DFT results

Q: What does r2SCAN+rVV10 give for Si at the coincidence interface of Cu(111) with two sheets of graphene (1 solute per 0.66 nm², 12:13 surface-cell coincidence, twist 16.1°, graphene strain -1.5% and -1.5%) (remark: not checked against measurements; an idealized interface, with no sites tried inside the graphene)?
A: The E_seg^FS, solute from a bulk substitutional site in Cu to the Cu fracture surface (negative = binding) is -0.46 eV.

Q: What does r²SCAN give for interfacial Ge in the Cu(111)/Si3N4(0001) coincidence interface (beta polymorph of Si3N4) (A = 0.50 nm² per solute, coincidence lattice of 9:1 surface meshes, azimuthal rotation 0°, Si3N4 strained by -0.3% and -0.3%) (remark: not checked against measurements; an idealized interface, with no sites tried inside the Si3N4; the conductor would break within itself first; the fracture surfaces are metastable; includes a transfer of charge that parted faces wouldn't have)?
A: The surface segregation energy E_seg^surf relative to substitution in bulk Cu, solute on the Si3N4 fracture surface (negative if bound) is -0.18 eV.

Task: estimate the r²SCAN result for P at the Σ5 (001) twist grain boundary in fcc Cu (0.64 nm² per solute atom) (remark: not checked against measurements).
Answer: surface segregation energy from a substitutional site in bulk Cu, solute left at its as-cleaved site (negative if bound) -0.97 eV

Q: What does r²SCAN give for Ge at the Cu(111)/TiN(111) coincidence interface with N-terminated TiN (A = 0.66 nm² per solute, coincidence lattice of 4:3 surface meshes, azimuthal rotation 30°, TiN strained by -2.4% and -2.4%) (remark: not checked against measurements; an idealized interface, with no sites tried inside the TiN)?
A: The surface segregation energy E_seg^surf relative to substitution in bulk Cu, solute on the TiN fracture surface (negative if bound) is -1.71 eV.